First-principles data

According to r2SCAN+U, VY$_{3}$Na$_{4}$O$_{8}$ [No. 12] has a formation energy of -2.87 eV/atom.
At the r2SCAN+rVV10 level, Pb$_{2}$Ba$_{6}$NF [No. 225] shows a minimum barium–nitrogen bond distance d$_{min}$ of 2.67 Å, a minimum barium–fluorine bond distance d$_{min}$ of 2.84 Å and a minimum barium–lead bond distance d$_{min}$ of 3.90 Å.
According to r2SCAN, SnPdSr$_{4}$ [No. 15] has a DOS at E$_{F}$ with SOC of 0.55 per eV per atom.
According to r2SCAN, LaCo2C2 [I4/mmm] has a minimum cobalt–carbon bond distance d$_{min}$ of 1.94 Å and a minimum lanthanum–carbon bond distance d$_{min}$ of 2.93 Å.